crystal & space group & functional & volume [Å³/atom] \\
\hline
ZrTa2Tl & P4/nmm & DFT (r2SCAN) & 21.5 \\
hafnium niobium oxide (HfNbO₄) & C2/m & DFT (r2SCAN) & 12.2 \\
calcium carbide (Ca₂C₃) & I-43d & DFT (r2SCAN) & 15.1 \\
Ba12SrO6(O2)7 & I4mm & DFT (r2SCAN) & 18.1 \\
rubidium chromium oxide (RbCr₃O₅) & C2/m & DFT (r2SCAN) & 11.6 \\
Na2ZnSiSe3S & Pc & r2SCAN+rVV10 & 23.9 \\
C4 Mn1 N1 O5 & C2/c & r2SCAN+rVV10 & 14.6 \\
NaLi4Ti10B24 & P6/mmm & DFT (r2SCAN) & 10.2 \\
As2 Ni1 O6 & P-31m & r2SCAN+U & 9.8 \\
CuCoVO6 & P21 & DFT (r2SCAN) & 9.3 \\
Al22 Mg2 Na2 Ni1 O41 Ti2 & C2/m & DFT (r2SCAN) & 9.9 \\
LaBiO3 & R3c & DFT (r2SCAN) & 17.1 \\
potassium calcium indium iodide (KCaInI₄) & Pnma & DFT (r2SCAN) & 42.8 \\
CaW4Ru45Os6 & P-6m2 & DFT (r2SCAN) & 13.8 \\
CsLi2ScO3 & Ama2 & DFT (r2SCAN) & 15.0 \\
BaLa5Al2O2 & P4/mmm & r2SCAN+rVV10 & 26.2 \\
Cs3 N8 O8 Sc8 Zr4 & P3 & r2SCAN+rVV10 & 14.1 \\
magnesium zinc rhenium telluride (Mg₁₂Zn₃ReTe₁₆) & I-43m & r2SCAN+rVV10 & 32.3 \\
Al11 B1 La12 O48 Sc8 & I-4 & hybrid DFT (HSE06) & 12.7 \\
Al7As3S6 & F222 & r2SCAN+rVV10 & 21.8 \\
lutetium aluminum oxide (Lu₁₇Al₁₅O₄₈) & P-1 & DFT (r2SCAN) & 10.1 \\
Th-Pd compound ThPd₈ & I4/mmm & DFT (r2SCAN) & 16.5 \\
potassium molybdenum fluoride (K₃MoF₆) & Ia-3 & DFT (r2SCAN) & 18.8 \\
Zn16Al15Ge2As15S16 & R3m & r2SCANh & 21.3 \\